First-principles data

According to SOGGA, NbZnCd2In3 (C2/m) has a theoretical E$_{gap}$ of 0.00 eV.
According to LDA, MnF2 (P4/nbm) has a magnetization M of 0.00 Bohr magnetons per atom.
According to PBEsol, AgCuRb$_2$Te$_2$ (P-6m2, hexagonal) (on the lattice of K2AgCuTe2) has an incompressibility of 38 GPa.
At the WC level, H$_2$PbSr$_3$ (Cmcm, orthorhombic) shows a formation energy per atom of -0.60 eV atom⁻¹.